formula & space group & system & theory & remark & formation energy [eV/atom] \\
\hline
cadmium thiogallate (CdGa$_{2}$S$_{4}$) & - & - & r2SCAN & doubtful: it includes the strain energy of another functional's geometry & -0.8 \\
Ni$_{2}$O$_{7}$Si$_{2}$ & C2/m & - & PBE+U & - & -2.1 \\
LuAlO3 & R3m & - & MACE-MPA-0 (machine-learned potential) & - & -3.4 \\
orthorhombic ThZnSe3 & Cmcm, No. 63 & - & SevenNet-l3i5 (machine-learned potential) & - & -1.2 \\
Sc-Hg-Pb compound Sc$_{4}$HgPb & P$\bar{6}$m2 & - & PBEsol & - & -0.4 \\
ordered Cu$_{3}$Al$_{0.5}$Ga$_{0.5}$ & Pmm2 & - & optB88-vdW & - & -0.1 \\
GeO$_{4}$Ti & Cmmm & - & PBEsol & - & -2.4 \\
magnesium tin zinc oxide (MgSn$_{2}$ZnO$_{4}$) & Pmmm & - & PBE & doubtful: it relaxed to a cell whose proportions differ from the given one's by over 8% & -1.2 \\
VTiSi & F-43m & - & MACE-MPA-0 (machine-learned potential) & - & 0.3 \\
Fe-Mo compound FeMo$_{2}$ & P$\bar{3}$m1 & P$\bar{3}$m1 ordering, 67% unlike pairs & PET-OMat-S (machine-learned potential) & - & 0.2 \\
MgPbSSe & P3m1 & - & LDA & - & -0.8 \\
zirconium molybdenum vanadium nitride (Zr$_{3}$Mo$_{2}$VN$_{6}$) & P3m1 & - & r2SCAN & doubtful: it includes the strain energy of another functional's geometry & -1.0 \\
scandium yttrium aluminum nitride (Sc$_{3}$YAl$_{2}$N$_{6}$) & Pmm2 & - & LDA & doubtful: it includes the strain energy of another functional's geometry & -1.9 \\
palladium lead silicide (Pd$_{5}$PbSi) & R3m & - & PBE & - & -0.3 \\
tungsten tantalum oxide (W$_{3}$TaO$_{8}$) & P2/m & - & PBE & - & -2.0 \\
Pt-Ni-Al compound PtNiAl$_{4}$ & I422 & - & RPBE & - & -0.6 \\